Calculated properties

Crystal & Space group & System & experimental value & Functional & Remark & Result \\
\hline
hexagonal TaVSi & P$\bar{6}$2m, hexagonal & - & - & PBEsol+SOC & - & magnetization M 0.24 Bohr magnetons per atom \\
tetragonal ZrSiO$_{4}$ & I4$_{1}$/amd, tetragonal & carbon dopant on an oxygen site, on 1 of 24 sublattice sites & - & WC & doubtful: it includes the strain energy of another functional's geometry & ΔE$_{sub}$ 8.91 eV \\
tetragonal La$_{2}$Ni$_{3}$AgSi$_{4}$ & P$\bar{4}$m2, tetragonal & - & - & HSE03 & - & DOS near E$_{F}$ (about ±0.4 eV) 0.406 states/eV per atom \\
hexagonal CaPt$_{3}$Al$_{2}$ & P6/mmm, hexagonal & - & - & HSE06 & - & isotropic shear modulus μ (Hill approximation) 78.77 GPa; polycrystalline Young's modulus (Hill) 199.9 GPa; C$_{11}$ 245.3 GPa; C$_{12}$ 69.16 GPa; C$_{13}$ 99.58 GPa; C$_{33}$ 278.1 GPa \\
HfZr9Ga6O2 & C2/m & middle pair & - & HSE06 & doubtful: it includes the strain energy of another functional's geometry & pair association energy (negative favors association) 0.005 eV \\
Nb$_{2}$TiSe$_{6}$ & - & chlorine dopant on a selenium site (next to 1 Nb and 2 Ti) in a sheet, on 1 of 18 sublattice sites & - & r2SCAN+rVV10 & - & DOS near E$_{F}$ (about ±0.4 eV) 0.363 states/eV per atom \\
trigonal ZrTaNb$_{4}$N$_{6}$ & P3m1, trigonal & tungsten dopant on a niobium site (site 4 of 4), on 1 of 16 sublattice sites & - & r2SCAN-L & - & DOS near E$_{F}$ (about ±0.4 eV) 0.247 states/eV per atom \\
triclinic In$_{2}$SiO$_{5}$ & P$\bar{1}$, triclinic & lead dopant on an indium site (site 4 of 4), on 1 of 8 sublattice sites & - & PBEsol & doubtful & M$_{tot}$ per cell 0.333 Bohr magnetons; maximum local spin moment 0.061 Bohr magnetons \\
rhombohedral Cu$_{6}$Zn (11$\bar{2}$0) surface & R$\bar{3}$, rhombohedral & 10.1 Å slab & - & r2SCAN & - & calculated energy gap 0.00 eV \\
ZnHgGe2P3As & P1 & - & - & PBEsol & - & mean separation ⟨d⟩ between zinc and its 4 closest neighbors 2.390 angstrom \\
V4WIr5 & P4/mmm & - & - & r2SCAN & - & atomic volume 13.9 A^3/atom \\
tetragonal Al$_{2}$GeSe & I$\bar{4}$2d, tetragonal & - & - & PBEsol & without LO-TO splitting & maximum zone-center phonon frequency (no LO-TO splitting) 387 cm⁻¹ \\
monoclinic Lu$_{2}$Si$_{2}$O$_{7}$ & C2/m, monoclinic & lanthanum dopant on a lutetium site, on 1 of 6 sublattice sites & - & r2SCAN+D3(BJ) & - & ΔE$_{sub}$ 0.21 eV \\
orthorhombic Mg$_{3}$ZnSn$_{2}$O$_{8}$ & Imm2, orthorhombic & - & - & CAM-B3LYP & - & calculated largest energy gap near the Fermi level 7.492 eV; calculated E$_{gap}$ (HOMO-LUMO) 7.492 eV \\
orthorhombic CsLu$_{2}$Br$_{7}$ & Cmmm, orthorhombic & - & - & mBEEF & - & atomic volume 35.1 A^3/atom \\
hexagonal HfZr$_{2}$ (10$\bar{1}$0) surface & P6/mmm, hexagonal & 4.3 Å slab & bulk HfZr2 (phase not stated): band gap = 0 eV (a metal, no gap) & rMS-RPBEl & - & calculated energy gap 0.00 eV \\
trigonal InSnSb & P3m1, trigonal & lead dopant on an indium site, on 1 of 9 sublattice sites & - & optB88-vdW & doubtful: it includes the strain energy of another functional's geometry & ΔE$_{sub}$ 0.28 eV \\
Ti2Nb3CN4 & P-6m2 & neutral N vacancy (next to 3 Nb and 3 Ti), 40-atom cell & - & SG4 & - & DOS near E$_{F}$ (about ±0.4 eV) 0.473 states/eV per atom \\
tetragonal CaAg$_{5}$F$_{8}$ & I$\bar{4}$, tetragonal & - & - & WC & - & DOS near E$_{F}$ (about ±0.4 eV) 0.484 states/eV per atom \\
rhombohedral SrCaF$_{2}$ & R$\bar{3}$m, rhombohedral & oxygen dopant on a fluorine site, 6.25% O-doped & - & HISS & doubtful: the average over energy may be far from the value at the Fermi level itself, and can even change the other way & DOS near E$_{F}$ (about ±0.4 eV) 0.204 states/eV per atom \\
tetragonal Sr$_{2}$MgIn$_{2}$ (100) surface & P4/mbm, tetragonal & 15.8 Å slab & - & PBEsol & - & surface formation energy 0.68 J m-2 \\
Pd$_{4}$Si & - & (101) thin film, t ≈ 9 Å, outermost Pd atoms replaced with Au & - & HSE06 & - & DOS near E$_{F}$ (about ±0.2 eV) 0.277 states/eV per atom \\
tetragonal K$_{2}$CuO$_{2}$ & I4/mmm, tetragonal & - & - & HSE06 & doubtful: the run may have ended in a false, metastable or unconverged electronic or spin state & maximum local spin moment 0.350 Bohr magnetons \\
cubic Pd$_{7}$Cu & Fm$\bar{3}$m, cubic & neutral copper monovacancy, supercell of 32 atoms & - & optB88-vdW & doubtful & DOS near E$_{F}$ (about ±0.4 eV) 1.405 states/eV per atom \\
Pb3SnS4 & P21/m & neutral Sn vacancy, 32-atom cell, from the pure elements & - & r2SCAN+rVV10 & doubtful: it includes the strain energy of another functional's geometry & defect formation energy 1.48 eV \\
HfTi2Ge2 & P4/mbm & neutral Hf vacancy, 30-atom cell, from the pure elements & - & r2SCAN+SOC & - & defect formation energy 3.13 eV \\
tetragonal La$_{3}$Co$_{2}$Si$_{2}$N$_{3}$ & I4/mmm, tetragonal & - & - & HSE06 & doubtful: it includes the strain energy of another functional's geometry & ΔE$_{f}$ -1.07 eV/atom \\
TaW2Mo & F-43m & (110) surface, 9.0 Å film & - & r2SCAN & - & surface formation energy 3.25 J m-2 \\
triclinic InGaB$_{2}$As$_{4}$ (010) surface & P1, triclinic & 5.5 Å slab & - & HSE06 & - & calculated energy gap 0.48 eV \\
Ca2Pb3As3O12Cl & P63/m & - & a = 10.14, c = 7.185 Å (hedyphane), density = 5.81 g/cm³ (hedyphane, average value for the mineral) & PBEsol & - & a-axis length 10.21 angstrom; lattice parameter c 7.062 angstrom; density ρ 6.008 g/cm^3; avg. NN distance r$_{NN}$ 1.931 angstrom; mean separation ⟨d⟩ between chlorine and its 14 closest neighbors 3.280 angstrom \\
AlB2-type VB2 & P6/mmm & S substituting for B, 1 in 16 & - & LDA & doubtful: it includes the strain energy of another functional's geometry & ΔE$_{sub}$ 5.12 eV \\
MnGaSn & - & (001) thin film, t ≈ 12 Å, outermost Sn atoms replaced with Zn & - & HISS & - & DOS near E$_{F}$ (about ±0.2 eV) 0.352 states/eV per atom; maximum local spin moment 3.795 Bohr magnetons \\